Calculated properties

compound, case, functional, remark, reaction threshold energy from thermochemistry at 0 K [eV]
gas-phase dissociative electron attachment e⁻ + SiMe3(NiPr2) → SiMe3 + NiPr2⁻, -, r2SCAN-D4//ωB97X-D3(BJ), not checked against measurements, 2.89
gas-phase dissociative ionization e⁻ + SnH(NMe2) → SnH + NMe2⁺ + 2 e⁻, -, ωB97M-V//ωB97X-D3(BJ), "not checked against measurements; a ground state's spin is unsure; the ion is taken intact, though it has a lower isomer", 11.46
the gas-phase dissociative electron attachment e⁻ + SnMe(SiH3) → SnMe⁻ + SiH3, -, PBE0-D3(BJ)//ωB97X-D3(BJ), not checked against measurements, 1.23
gas-phase ion-pair formation e⁻ + [Cu(iPr-amd)]2 → Cu(iPr-amd)⁺ + Cu(iPr-amd)⁻ (rearranged) + e⁻, "iPr-amd: N,N'-diisopropylacetamidinato", r2SCAN-D4//ωB97X-D3(BJ), not checked against measurements, 10.17
the gas-phase ion-pair formation e⁻ + NiHCl → NiH⁺ + Cl⁻ + e⁻, -, ωB97M-V//ωB97X-D3(BJ), not checked against measurements, 8.38
the gas-phase dissociative electron attachment e⁻ + SnI → Sn⁻ + I, -, PBE0-D3(BJ)//ωB97X-D3(BJ), not checked against measurements, 1.58
gas-phase ion-pair formation e⁻ + Si(OEt) → Si⁻ + OEt⁺ (rearranged) + e⁻, -, B2GP-PLYP-D3(BJ)//ωB97X-D3(BJ), not checked against measurements, 9.58
the gas-phase dissociative electron attachment e⁻ + CH2(SiCl3)2 → SiCl3CH2 + SiCl3⁻, parent molecule: bis(trichlorosilyl)methane, CCSD(T)//ωB97X-D3(BJ), not checked against measurements, 1.07
gas-phase dissociative ionization e⁻ + TiMeCl3 → TiCl3 + CH3⁺ + 2 e⁻, -, ωB97M-V//ωB97X-D3(BJ), not checked against measurements, 11.84
the gas-phase dissociative ionization e⁻ + GeH3(SiMe3) → GeH3 + SiMe3⁺ + 2 e⁻, -, CCSD(T)//ωB97X-D3(BJ), not checked against measurements, 9.52
F⁻ production by DEA to gas-phase RuF(CO) with Ru(CO) as the neutral fragment, -, PBE0-D3(BJ)//ωB97X-D3(BJ), not checked against measurements, 1.04
gas-phase dissociative ionization e⁻ + ReO(NMe2) → Re(NMe2) + O⁺ + 2 e⁻, -, r2SCAN-D4//ωB97X-D3(BJ), not checked against measurements, 21.09